With DFT (LDA), we obtain for Br substituting for Se in Se [P3121] (1 in 27) (remark: doubtful: it includes the strain energy of another functional's geometry) a substitution energy of 0.3 eV.
Calculations on the As(S) defect (next to 1 Hf and 2 Zr) in ordered Hf0.5Zr0.5S2 [P2/m, no. 10] (at +2% equibiaxial strain parallel to the (100) plane ({0001} in the hexagonal setting), 1 of every 16 replaced) with PBE+D3(BJ) yield a substitution energy of 2.7 eV.
With DFT (r2SCAN), we obtain for the Bi(Si) defect in ordered TaSi0.5Ge0.5 [Imm2, no. 44] (on 1 of 8 sublattice sites) a substitution energy of 2.7 eV.
With SevenNet-0 (machine-learned potential), we obtain for the Ta(Ti) defect (site 1 of 2) in C2SiTi [P3m1, no. 156] (on 1 of 8 sublattice sites) a substitution energy of 0.2 eV.
With DFT (PBE), we obtain for the Cu(Cd) defect in Al2CdHfO6 [P-3m1, no. 164] (on 1 of 4 sublattice sites) a substitution energy of 2.0 eV.
With DFT (PBEsol), we obtain for the Cd(Al) defect in Al3Hf4 [Cmmm, no. 65] (on 1 of 12 sublattice sites) a substitution energy of 0.8 eV.
Calculations on the Co(Ir) defect in AgBi2IrLu2 [R3m, no. 160] (on 1 of 4 sublattice sites) with SevenNet-0 (machine-learned potential) yield a substitution energy of 0.7 eV.
With r2SCAN+rVV10, we obtain for Sb substituting for Sn (3-fold site) in Sn2SiS4 [P21/c] (1 in 8) (remark: doubtful: it includes the strain energy of another functional's geometry) a substitution energy of 1.6 eV.
With r2SCAN+D3(BJ), we obtain for the Cl(Se) defect in HfS5SeSn2 [P3m1, no. 156] (on 1 of 4 sublattice sites) a substitution energy of -0.6 eV.
With SevenNet-l3i5 (machine-learned potential), we obtain for the Cl(S) defect in ordered ZnS0.5Te0.5 [R3m, no. 160] (on 1 of 7 sublattice sites) a substitution energy of -0.1 eV.
With DFT (r2SCAN), we obtain for the Pt(Pd) defect in Pb2Pd [I4/mcm, no. 140] (on 1 of 8 sublattice sites) (remark: doubtful: it includes the strain energy of another functional's geometry) a substitution energy of 0.1 eV.
With DFT (PBEsol), we obtain for the Zn(Ga) defect in GaZr2 [I4/mcm, no. 140] (on 1 of 8 sublattice sites) a substitution energy of 1.1 eV.